DFT results

Crystal  Symmetry  Method  Result
rhombohedral MoNb4S10  R3m  r2SCAN+rVV10  mean Bader charge (Nb) 1.72 e; mean Bader charge (Mo) 1.36 e; mean Bader charge (S) -0.82 e
Ti2NbRu3  P4/mmm  DFT (r2SCAN)  electrons per atom (filled shells, Ti 3d) 2.7; band centre from the Fermi level (filled shells, Ti 3d) -3.04 eV; electrons per atom (filled shells, Nb 4d) 4.1; band centre from the Fermi level (filled shells, Nb 4d) -3.35 eV; electrons per atom (filled shells, Ru 4d) 7.3; band centre from the Fermi level (filled shells, Ru 4d) -3.38 eV
triclinic AuBrS3  P1  r2SCAN+rVV10  electrons per atom (filled shells, Au 5d) 9.6; band centre from the valence band top (filled shells, Au 5d) -2.64 eV; electrons per atom (filled shells, S 3p) 4.0; electrons per atom (filled shells, Br 4p) 5.5; band centre from the valence band top (filled shells, Br 4p) -2.05 eV
monoclinic Ba2GaIn2  C2/m  DFT (r2SCAN)  states at the Fermi level per eV per atom of its element (Ba 5d) 0.52; states at the Fermi level per eV per atom of its element (In 5s) 0.016; states at the Fermi level per eV per atom of its element (In 5p) 0.50; states at the Fermi level per eV per atom of its element (Ga 4s) 0.004; states at the Fermi level per eV per atom of its element (Ga 4p) 0.50
monoclinic MnHCO3  P2_1/c  r2SCAN+U+rVV10  magnetic moment 0.00 μB/atom
monoclinic MoNb3Ta6  P2_1/m  DFT (r2SCAN)  elastic constant (C46) -7.8 GPa
rhombohedral Br4ClN5Sr10  R-3m  DFT (r2SCAN)  energy above hull 0.0 meV/atom; cohesive energy 3.98 eV/atom; density 4.46 g/cm³
tetragonal Pt3V2  I4/mmm  DFT (r2SCAN)  sizes of spin moments (with spin-orbit coupling, V) 0.98 μB
monoclinic Br2Cl2SeTl6  C2/m  r2SCAN+rVV10  theoretical least direct gap 1.79 eV; theoretical band gap with spin-orbit coupling 1.29 eV
rhombohedral Ac3K4NpS8  R-3m  r2SCAN+rVV10  nearest neighbours (Np–S) 2.88 Å; nearest neighbours (Ac–S) 2.98 Å; nearest neighbours (K–S) 3.23 Å
tetragonal Al2SnTi5  I4/mmm  DFT (r2SCAN)  bulk modulus 116 GPa
triclinic CeCl8Cu2K  P-1  r2SCAN+U  hole mass (along a) 2.9 m_e; hole mass (at 9° from c) 25 m_e
trigonal O6SnSrTe  P312  hybrid DFT (HSE06)  theoretical band gap 4.59 eV
tetragonal Au4CaLaMg2  P4/mmm  DFT (r2SCAN)  formation energy -0.70 eV/atom
tetragonal In3Se4Sn  I4/mmm  r2SCAN+rVV10  wavelength (dip in reflectance) 590 nm; reflectance (dip in reflectance) 29 %
orthorhombic CaTe3Y2  Immm  r2SCAN+rVV10  colour CIELAB (L*) 39; colour CIELAB (a*) 11; colour CIELAB (b*) -13; colour CIELAB (C*) 17
C10H14F3NO3S  P21  r2SCAN+rVV10  electrons per atom (filled shells, C 2p) 2.6; band centre from the valence band top (filled shells, C 2p) -5.51 eV; electrons per atom (filled shells, H 1s) 0.6; band centre from the valence band top (filled shells, H 1s) -5.36 eV; electrons per atom (filled shells, O 2p) 4.6; band centre from the valence band top (filled shells, O 2p) -3.94 eV
hexagonal C2Hf3S  P6_3/mmc  DFT (r2SCAN)  field gradient Vzz (C) 0.65 ×10²¹ V/m²; field gradient's asymmetry (C) 0.00; field gradient Vzz (S) 3.30 ×10²¹ V/m²; field gradient's asymmetry (S) 0.00; quadrupole coupling size (S) 5.54 MHz; highest NQR line (S) 2.77 MHz
monoclinic CuSe3SrV  P2_1/m  DFT (r2SCAN)  magnetic moment 0.33 μB/atom
monoclinic F5GeKMn  C2/c  r2SCAN+U  electron mass (at 3° from c) 0.77 m_e; electron mass (along b) 15 m_e; electron mass (at 3° from the normal to the bc plane) 24 m_e
cubic AmO6Sr2V  Fm-3m  DFT (r2SCAN)  absorption of a small sphere in water (400 to 700 nm) 4.1 μm²/μm³; absorption of a small sphere in water (700 to 1350 nm) 18 μm²/μm³
tetragonal AlPtSr  P4/nmm  DFT (r2SCAN)  mean Bader charge (Sr) 1.31 e; mean Bader charge (Pt) -3.10 e; mean Bader charge (Al) 1.79 e
La2AgSn3  Fmmm  DFT (r2SCAN)  theoretical band gap 0.00 eV
C15H11ClO  P-1  r2SCAN+rVV10  elastic constant (C45) 1.5 GPa; elastic constant (C46) -0.3 GPa; elastic constant (C56) 0.7 GPa